Calculated properties

r²SCAN gives Cd substituting for Ga in InGa2Al2P5 (I-4m2) (1 in 6) a cell length a of 3.930 Å, a c lattice constant of 28.10 Å, an average distance from the impurity site to the 4 nearest atoms of 2.529 Å and an atomic volume change ΔΩ/Ω0 of 1.393 %.
PET-MAD-S 1.6 (machine-learned potential) predicts that monoclinic TiTa2Si2Ge4 (C2) has a bulk modulus of 140 GPa.
LDA predicts that a substitutional carbon impurity at the sulfur site (site 4 of 4) in trigonal Ta2CuS4 (P3m1) (1 in 16) (remark: doubtful: it includes the strain energy of another functional's geometry) has a substitutional energy of 4.44 eV.
r²SCAN+D3(BJ)-ATM gives a substitutional bromine impurity at the oxygen site (next to 1 Mg and 3 Nb) in trigonal Mg3Nb6O11 (P-3m1) (1 in 22) (remark: doubtful) a total spin moment ms of the cell of 0.000 μB and a highest spin magnetic moment among all atomic sites of 0.000 μB.
HSE06 gives a substitutional cadmium impurity at the nickel site in rhombohedral BiNiF6 (R-3) (1 in 4) (remark: doubtful: it includes the strain energy of another functional's geometry) a substitutional energy of 0.68 eV.
r²SCAN predicts that a substitutional niobium impurity at the molybdenum site (site 1 of 3) in trigonal HfMoN2 (P312) (1 in 9) has a cell length a of 5.129 Å, a c lattice constant of 5.776 Å, an average distance from the impurity site to the 6 nearest atoms of 2.239 Å and an atomic volume change ΔΩ/Ω0 of 0.536 %.
r²SCAN predicts that the neutral zinc vacancy (site 1 of 3) in tetragonal Au4Zn3In (P4/mmm) (32-atom cell) has an average outward displacement of the defect's nearest neighbors of -0.048 Å and a greatest distance moved by any host atom of 0.059 Å.
vdW-DF-C09 predicts that Cs3RbLi2Sb2 (Pm) has a CBM effective mass of 0.17 m0.